Ga4TeSe2S (P3m1), Zn substituting for Ga (site 3 of 4), 1 in 16
functional: r2SCAN+D3(BJ)
remark: doubtful
net μ_spin per cell: 0.289 Bohr magnetons
maximum local spin moment: 0.014 Bohr magnetons

ScGa3Al2N6 (P3m1), Sn substituting for Al (site 2 of 2), 25% Sn
functional: PBE
remark: doubtful: the moment doesn't fit the electron count, so bands are partly filled on this k-mesh
net μ_spin per cell: 0.625 Bohr magnetons
maximum local spin moment: 0.128 Bohr magnetons